Computed values

According to rev-vdW-DF2, the band of the Si-N stretch of NH bonded to Hf and Si (mixed with the motion of the slab's own bonds; one mode per cell) at the reacting site after the step N-H* + Hf(NMe2)4 → N-Hf(NMe2)3* + HNMe2 on β-Si3N4(0001) with 6.0 NH2 and 6.0 NH per nm² (1.5 nm² cell) (remark: not checked against measurements; the product may have lower forms) has an infrared intensity (per cell, field normal to the surface) of 99 km/mol. At the rev-vdW-DF2 level, the band of the bend of CH bonded to two C and Ru (mixed with the C-C stretch of CH bonded to two C and Ru; the 3rd highest in wavenumber of 5 such; 2 modes per cell) at the reacting site after the step O-H* + RuCp2 → O-Ru(C5H5)* + CpH on α-cristobalite SiO₂(101) with a single-silanol density of 4.9 nm⁻² (1.6 nm² supercell) (remark: not checked against measurements; the product may have lower forms) shows an infrared intensity (per cell, field normal to the surface) of 1.6 km/mol.